First-principles data

In2GaAlO6 (P-6m2), -0.75% (0001) biaxial strain by PBEsol → (0001) out-of-plane strain 0.678 %
LaYGeI2 (R3m), +2% biaxial strain in the (0001) plane by PBE+D3(BJ) → (0001) out-of-plane strain -1.441 %
Mg3Au (P6_3/mmc), -0.8% (0001) biaxial strain by PBE → (0001) out-of-plane strain 0.366 %
VNbCN (R3m), -2.4% biaxial strain in the (0001) plane by r²SCAN → (0001) out-of-plane strain 1.720 %
ordered GaP0.2As0.8 (R3m), +1% (0001) biaxial strain by PBEsol → (0001) out-of-plane strain -0.455 %
InAlO3 (P6_3/mmc), +2% (0001) biaxial strain by PBEsol → (0001) out-of-plane strain -1.773 %
LiAgTa2O6 (R32), -1.5% biaxial strain in the (0001) plane by PBEsol → (0001) out-of-plane strain 1.414 %
MgAl2S2Se2 (R-3m), -0.8% biaxial strain in the (0001) plane by PBE+D3(BJ) → (0001) out-of-plane strain 0.413 %
Cr2O3 (R-3c), -3% biaxial strain in the (0001) plane by PBEsol → (0001) out-of-plane strain 3.239 %
Cd3B2Sn3C2 (P-6m2), +0.8% (0001) biaxial strain by PBE → (0001) out-of-plane strain -0.672 %
Mg4GeSiO8 (P3m1), -1.5% (0001) biaxial strain by PBE → (0001) out-of-plane strain 0.548 %
WC-type NbN (P-6m2), -1.5% biaxial strain in the (0001) plane by r²SCAN → (0001) out-of-plane strain 0.536 %